compound & symmetry & system & functional & remark & result \\
\hline
copper palladium nitride & Pm$\bar{3}$m, cubic & (100) surface & r2SCAN meta-GGA & on the PdCu side of (100), next to Cu and Pd & energy barrier for CO$_2$ dissociation from the molecularly adsorbed state (r²SCAN) 1.26 eV; dissociative adsorption barrier of gas-phase CO$_2$ (r2SCAN) 0.63 eV; r2SCAN dissociative adsorption energy of CO$_2$ (adjacent fragments) 0.58 eV; energy of the CO$_2$ dissociation transition state with the r2SCAN functional 0.63 eV \\
AlIn$_5$Rh$_3$Te & Fmm2, orthorhombic & (100) surface & r2SCAN meta-GGA & on (100), C next to Rh, O to Al and In & energy barrier for CO$_2$ dissociation from the molecularly adsorbed state (r²SCAN) 0.61 eV; r2SCAN dissociative adsorption energy of CO$_2$ (adjacent fragments) -1.41 eV \\